Calculations on HfZr2Ni2Pt2As4 (space group Pm) with r²SCAN yield a D(E_F) of 0.26 per eV per atom.

With r²SCAN, we obtain for HfTi6Bi (space group Amm2) a D(E_F) of 1.04 per eV per atom.

Calculations on HfIrPdIn (space group F-43m) with r²SCAN yield a D(E_F) of 0.56 per eV per atom.

With r²SCAN, we obtain for r-TiAl2 a D(E_F) of 0.33 per eV per atom.

With r²SCAN, we obtain for Ru3IrGa4 (space group Pmmm) a D(E_F) of 0.69 per eV per atom.

Calculations on Th7Pt3 (space group P63mc) with r²SCAN yield a D(E_F) of 1.13 per eV per atom.

With r²SCAN, we obtain for SrNiAs (space group P63/mmc) a D(E_F) of 0.69 per eV per atom.

Calculations on Zr2N (space group I41/amd) with r²SCAN yield a D(E_F) of 0.41 per eV per atom.

With r²SCAN, we obtain for La6CuIn5 (space group Cmmm) a D(E_F) of 0.86 per eV per atom.

With r²SCAN, we obtain for SrPd2PtAs (space group P4/nmm) a D(E_F) of 0.49 per eV per atom.

With r²SCAN, we obtain for Mg6RhAg5 (space group Immm) a D(E_F) of 0.31 per eV per atom.

Calculations on Sc2SiSe (space group Cmcm) with r²SCAN yield a D(E_F) of 0.45 per eV per atom.